| compound | system | method | remark | C_Q(¹⁷O) [MHz] |
|---|---|---|---|---|
| a-InGaZnO$_4$ (cooling rate 270 K/ps) | O atom (bonded to 2 Ga and 1 Zn at 1.85 to 2.03 Å), undefected host, quenched structure no. 1 | LAK on r2SCAN geometries | such values missed their lab check; a learned potential made the glass | 4.56 |